DFT results

DFT (r2SCAN) gives an O atom (bonded to 2 In and 1 Ga; 2.86 Å from the defect) at an O vacancy (charge 0; the missing O was bonded to 2 In and 1 Ga; nearest metals In at 1.7 Å, Ga at 1.7 Å, In at 1.8 Å, Zn at 3.4 Å and In at 3.8 Å) in InGaZnO₄ in a low-density amorphous state at 4.75 g/cm³ (remark: not checked against measurements; a learned potential made the glass; with the core hole its sign may differ) an initial-state O 1s core-level binding energy shift relative to the O average in the defect-free film of 0.28 eV and an initial-state chemical shift of the O 1s XPS binding energy from the same atom's defect-free value of 0.09 eV.
DFT (r2SCAN) predicts that an O atom (bonded to 1 In and 2 Zn; 3.30 Å from the defect) at an O vacancy holding one H (charge +1; as H on metal; the missing O was bonded to 1 In, 2 Ga and 1 Zn; nearest metals Ga at 1.8 Å, Zn at 2.0 Å, Ga at 2.3 Å, In at 2.6 Å and In at 3.3 Å) in amorphous mixed oxide of indium, gallium and zinc in the atomic proportions 2:1:3 (remark: not checked against measurements; a learned potential made the glass; without the cell's charged background, about 0.2 eV higher per unit of positive charge; with the core hole its sign may differ) has an initial-state O 1s core-level binding energy shift relative to the O average in the defect-free film of -0.23 eV and an initial-state chemical shift of the O 1s XPS binding energy from the same atom's defect-free value of -0.14 eV.